| crystal | system | theory | remark | total spin magnetisation in charge state 0 [Bohr magnetons] |
|---|---|---|---|---|
| B on Si's site with added H near the interface of pseudomorphic Si0.75Ge0.25 on Si(001) | 3.4 Å into the Si0.75Ge0.25 from interface 1 | hybrid DFT (HSE06) | one site in one model | 0.00 |